A Ga atom (bonded to 4 O; to 5 O without the defect; 3.11 Å from the defect) at interstitial H (charge -1; as a hydroxyl; nearest metals Ga at 2.4 Å, Ga at 2.5 Å, Ga at 2.6 Å, Ga at 3.1 Å and Ga at 3.2 Å) in amorphous Ga-Zn oxide (Ga:Zn = 5:1) was studied in r2SCAN (remark: such values missed their lab check; a learned potential made the glass; metals trap two of the electrons; includes a lasting rearrangement of the glass; the sign means little, as η is near 1), where its nuclear quadrupole coupling constant C_Q of ⁷¹Ga equals 22.9 MHz and its electric field gradient asymmetry parameter equals 0.96.